* otherwise hydrogen-covered (000$\bar{1}$) face of 4H-SiC with bilayer steps, reaction SiH3* + H* → SiH2* + H2(g) (elimination from an adsorbed fragment; the group's H leaves with the other site's H) at an atom of a step's edge and the lower terrace's nearest (Si-SiH3 and C-H), 2.62 nm² cell: ωB97M-V//r2SCAN+rVV10 with a CCSD(T) cluster correction (remark: not checked against measurements) ΔE‡ 3.34 eV, activation energy of the reverse reaction starting from the adsorbed products 2.55 eV
* clean TiN(100), MoO2Cl2 adsorbed on a full inhibitor layer of 1,2,4-triazole (bound by triazole → C2H2N3* + ½ H2; 5.6 per nm²), less one molecule per cell,, 1.78 nm² cell: r2SCAN+rVV10 (remark: not checked against measurements) non-dissociative adsorption energy (negative if bound) -2.00 eV
* HCl/hydroxylated bixbyite In$_{2}$O$_{3}$(111), bridging OH density 3.4 nm⁻², coverage 0.56 per nm², reacted: split into Cl (on In) and H (on O), 1 Cl-H bond opened: rev-vdW-DF2//r2SCAN+rVV10 (remark: not checked against measurements; other products may be lower) reaction energy for chemisorption from the gas, with reaction at the surface (negative = exothermic) -1.73 eV
* the Σ43 (335)[1-10] symmetric tilt grain boundary in CsCl-type NiAl: r2SCAN + Landauer transport (remark: this method missed its lab check on pure metals' clean boundaries; a lower structure may exist; may depend on the cell's size) RA product 0.505 fΩ m², average electron reflection coefficient 34.8 %, G/A (Landauer) 0.6904 ×10¹⁵ S/m²
* wurtzite CdS (space group P6$_{3}$mc), Ag dopant on a Cd site: hybrid DFT (HSE06) (remark: a lower state may be missing) photoluminescence linewidth at 300 K for recombination of a conduction-band electron with the defect in charge state 0 0.29 eV
* gaseous Ir(CO)(PH3), name: carbonyl(phosphine)iridium: ωB97M-V//ωB97X-D3(BJ) (remark: not checked against measurements) vertical ionization potential 7.65 eV
* regular-density glassy SiO$_{2}$ (structure created by bond switching), one N2 molecule, at one cell's bottleneck, in a ring of 7 Si and 7 O atoms, centred 2.38 Å from the nearest atom of the undisturbed glass, closest contact N to O 2.53 Å: rev-vdW-DF2 on r2SCAN+rVV10 geometries (remark: the same calculation in r2SCAN+rVV10 missed its lab check on average over such films; the glass is a bond-switching model) E$_{a}$ for permeation (highest transition state on the easiest route through the glass vs. the free gas) 0.85 eV, E$_{TS}$ − E$_{min}$ for diffusion (TS: highest point of the easiest path through the glass, min: lowest-energy site) 1.02 eV
* a-Al$_{2}$O$_{3}$ (7.2 OH/nm²), C atom (bonded to 3 H and O; one of 4 alike) of intact adsorbed Ti(OMe)4, coverage 0.90 per nm²: r2SCAN on r2SCAN+rVV10 geometries (remark: one small patch, and a learned potential made the glass; the surface is metastable, as it has a lower form) ground-state partial charge on C from Bader analysis 0.49 e, final-state Bader charge of C, including the core-hole charge -0.57 e, core-hole-induced increase in the adsorbate's Bader electron count (overestimates CT) 0.10, range of initial-state C 1s core-level shifts among like atoms (max − min) 0.22 eV
* CF$_{2}$C(O)CHC(CF$_{3}$)O on the (111) surface of copper: rev-vdW-DF2 total net Bader charge summed over the adsorbate atoms -1.08 e, Δφ on adsorption at 1.41 nm² per adsorbate 0.40 eV, maximum harmonic vibrational wavenumber of the adsorbate 3099 cm^-1
* monoclinic HfO$_{2}$, space group P21/c, doped with strontium (3.12% of cation sites) and containing 1.56% compensating oxygen vacancies, clamped to the polar phase's (001) plane at -2% biaxial strain, in its own lowest orientation, one quasi-random Hf31SrO63 cell: HSE06 on r2SCAN+rVV10 geometries (remark: not checked against measurements) calculated band gap (counting any defect levels) 5.50 eV
* P-substituted 4H-SiC (P63mc, dopant concentration 7.6×10²⁰ cm⁻³, 1.56% of Si positions), periodic array of neutral dopants, site beside 4 C (quasi-cubic), at the undoped r2SCAN lattice, site symmetry 3m, no spin-orbit coupling: DFT (r2SCAN) (remark: not checked against measurements; another form is close in energy, and other methods may prefer it) free-electron-to-donor ratio n/N$_{D}$ 1
* p(2×2)-O/Ir(111) (0.25 ML, fcc hollow), N atom (in C4H12NSi; bonded to 2 C and Si, and to Ir of the surface) of reacted SiMe3(NMe2) (split into C4H12NSi (on Ir and O) and CH3 (on O)), coverage 0.98 per nm²: r2SCAN+rVV10 (remark: other products may be lower) d_N-C 1.49 Å, d_N-Si 1.81 Å, N–Ir bond length to the surface 2.34 Å, vertical position with respect to the top non-H surface atom prior to adsorption 1.2 Å
* orthorhombic BaRhIn$_{2}$ (space group Cmcm), r2SCAN structure, axes a < c < b: DFT (r2SCAN) G/A (ballistic) across (111) 0.403 ×10¹⁵ S/m²
* a-InGaZnO$_{4}$ (cooling rate 3 K/ps), O atom (bonded to 1 In and 2 Ga at 1.87 to 2.15 Å), defect-free, quenched sample 3: HSE06 on r2SCAN geometries (remark: such values missed their lab check; a learned potential made the glass) ¹⁷O C_Q 5.29 MHz
* vacuum-separated HfO$_{2}$ (011) slab containing 8 cation planes and constructed from the non-centrosymmetric orthorhombic structure (space group Pca2_1), polar axis c, with 2 × (O replaced by 2 F) on each face per 37 Å² cell: LDA on r2SCAN+rVV10 geometries (remark: not checked against measurements; includes the effect of the field from its faces' net charge) surface excess energy per unit area, averaged over the top and bottom surfaces and referenced to the crystal and free HF and H$_{2}$O at 0 K -0.156 J/m², E$_{form}$ referenced to monoclinic P21/c bulk and free molecular HF and H$_{2}$O at 0 K 3.2 meV per cation
* gaseous MoO2HI: PBE0-D3(BJ) Mo-L bond length (L bound through O) 1.662 Å, Mo-L bond length (L bound through H) 1.707 Å, Mo-L bond length (L bound through I) 2.597 Å, intrinsic atomic orbital charge on the central Mo 1.41 e, net Bader charge on the Mo center 2.24 e
* amorphous In-Zn oxide (In:Zn = 1:5), Zn atom (bonded to 4 O; 2.52 Å from the defect) at interstitial H (charge -1; as a hydroxyl; nearest metals Zn at 2.4 Å, Zn at 2.5 Å, In at 2.6 Å, Zn at 2.7 Å and In at 2.9 Å): DFT (r2SCAN) (remark: not checked against measurements; a learned potential made the glass; it may ionize in a larger cell; metals trap two of the electrons, and in HSE06 such forms are almost never as stable as charge +1; without the cell's charged background, about 0.2 eV higher per unit of positive charge; with the core hole its sign may differ) initial-state zinc 1s core-electron binding energy minus its mean value in the film without defects -0.44 eV, initial-state chemical shift of the Zn 1s XPS binding energy from the same atom's defect-free value -0.13 eV
* the coincidence interface of W(110) with Al-terminated α-Al2O3(0001), matched at 11:4 surface cells, rotated by 7.1°, Al2O3 strained by 3% and -3.4%: r2SCAN+rVV10 (remark: not checked against measurements; an idealized interface; the partner is strained, as a thick film wouldn't be) work of cleaving inside the W, leaving its interfacial layer attached 7.54 J/m²
* electron-attachment-induced OH loss from gas-phase GeF(OH) giving GeF⁻: r2SCAN-D4//ωB97X-D3(BJ) (remark: not checked against measurements) thermochemical threshold at 0 K 3.43 eV
* otherwise H-saturated Si(001)(2×1), reaction SiH4(g) → SiH3* + H* (dissociative adsorption; SiH3 goes to the Ge atom and H to the Si atom) at the two atoms of one dimer (bare Si and bare Ge), 2.36 nm² cell: transition-state theory on r2SCAN+rVV10 (remark: this method missed its lab check on barriers) log10 of the reaction rate per free site in s⁻¹ from the gas at 1 Torr and 400 °C 3.2, log10 of the reaction rate per free site in s⁻¹ from the gas at 1 Torr and 600 °C 3.2, log10 of the reaction rate per free site in s⁻¹ from the gas at 1 Torr and 800 °C 3.2, log10 of the reaction rate per free site in s⁻¹ from the gas at 1 Torr and 1000 °C 3.3, log10 k (s⁻¹) for barrier crossing from the adsorbed state, 400 °C 10.2, log10 k (s⁻¹) for barrier crossing from the adsorbed state, 600 °C 10.7
* fcc Cu(111) / Mo-terminated W5Si3-type Mo5Si3(110) junction, listed from the bottom up, matched at 12:2 surface cells, strained by up to 1.9%, close-packed rows parallel: PBEsol + Landauer transport (remark: the same calculation in r2SCAN missed its lab check on sharp joins of pure metals; an idealized interface; may not be converged) RA product 2.28 fΩ m², 1 − T̄ for electrons incident from the lower Cu (T̄ = mean transmission probability) 76.4 %, mean reflection probability, electrons incident from upper Mo$_{5}$Si$_{3}$ 43.7 %, G/A (Landauer) 0.2629 ×10¹⁵ S/m²
* tetragonal PbTiO3 (space group P4mm), interstitial Co: DD-RSH-CAM (remark: a lower state may be missing; this method missed its lab check on levels) 0–0 transition energy for hole capture starting from charge state +1 2.79 eV, relaxation energy for hole capture in charge state +1 1.01 eV, average phonon energy for hole capture in charge state +1 79 meV, lower bound on the electron–phonon coupling strength (Huang–Rhys S) for hole capture at defect charge +1 12.8, classical barrier height E$_{b}$ for nonradiative h⁺ capture at q = +1 0.78 eV, vertical emission energy for radiative hole capture by the +1 state 1.78 eV
* the gas-phase ion-pair formation e⁻ + B(OiPr) → B⁻ + OiPr⁺ (rearranged) + e⁻: ωB97M-V//ωB97X-D3(BJ) (remark: not checked against measurements) thermochemical threshold at 0 K 11.64 eV
* gaseous Sn(OH)(dmap)⁻, doublet, rearranged, anion of: (1-dimethylamino-2-propoxo)(hydroxo)tin: ωB97X-D3(BJ) (remark: the ion is at best metastable) shortest d(Sn–O) 2.068 Å, R_Sn–N 4.524 Å
* neutral complex [WOCl(OH)$_{2}$(H$_{2}$O)$_{2}$] in water, distorted octahedral, doublet: B3LYP-D4/C-PCM with no outer waters O–H distance for the bond involving the most positive hydrogen atom 0.974 Å, E$_{ZPE}$ 209.3 kJ mol⁻¹, number of atoms directly bonded to the tungsten atom 6
* [Cu(H$_{2}$O)$_{6}$]²⁺ + C$_{3}$H$_{5}$NO$_{2}$S²⁻ = [Cu(C$_{3}$H$_{5}$NO$_{2}$S)(H$_{2}$O)$_{3}$] + 3 H$_{2}$O (aqueous), ligand, in any protonation state: L-cysteinate: LC-ωPBE-D3(BJ)/SMD//B3LYP-D4 with no outer waters (remark: the same calculation in ωB97M-V/SMD missed its lab check; the method's mean absolute error on like measurements is 8.8 log units) base-10 logarithm of the binding constant K at 25 °C 39.5
* amorphous SiO2 on amorphous InGaZnO4 (model 2), O atom (bonded to 1 Si at 1.58 Å and 1 In at 1.98 Å with an angle of 141°; 0.2 Å into the amorphous InGaZnO4 from the interface) in a stack: HSE06 ΔSCF (remark: atoms' shifts narrowly missed their lab check; one small model of the interface) O 1s BE shift (reference: mean peak position inside the amorphous InGaZnO$_{4}$ film) 0.42 eV
* gas-phase electron-impact dissociative ionization (LiI)2 + e⁻ → LiI⁺ + LiI + 2e⁻: ωB97M-V//ωB97X-D3(BJ) (remark: not checked against measurements) thermochemical threshold at 0 K 10.05 eV
* gaseous WMe5, name: pentamethyltungsten: binary-encounter-Bethe (BEB) theory on Hartree-Fock orbitals with an ωB97M-V threshold (remark: not checked against measurements; Hartree-Fock's electronic state may differ from DFT's) total ionization cross section at an incident electron energy of 50 eV 19.9 Å², total ionization cross section at an incident electron energy of 70 eV 20.8 Å², total ionization cross section at an incident electron energy of 100 eV 20.1 Å², total ionization cross section at an incident electron energy of 200 eV 15.8 Å², total ionization cross section at an incident electron energy of 500 eV 9.15 Å², total ionization cross section at an incident electron energy of 1000 eV 5.52 Å²
* a shorted capacitor of polar (Pca21) Hf0.5Zr0.5O2 (001) between W(110) electrodes, 8 cation planes thick, ordered alloy, bcc W strained to fit the film, abrupt single-domain model, polarization counted from cubic fluorite, with 1 O added for each outermost cation at its top interface, polarized toward the top interface: r2SCAN+rVV10 (remark: not checked against measurements) out-of-plane polarization at the film center normalized to the bulk value 97 %
* elementary step CH$_{2}$CHCO* + O* → CHCHCO* + OH* on Co(0001): rev-vdW-DF2 C-H bond length in the transition state (breaking bond) 1.48 Å, length of the forming H-O bond in the transition state 1.27 Å, imaginary frequency of the transition state (magnitude, rigid slab) 1542 cm^-1, q$_{ads}$(TS), net Bader charge -1.68 e, ZPE difference between transition state and initial state -0.13 eV
* gas-phase reaction Al(CH3O)I2 → AlHI2 + HCHO: r2SCAN+rVV10//PBE0-D3(BJ) (remark: not checked against measurements) reaction enthalpy at 298 K 226.1 kJ mol⁻¹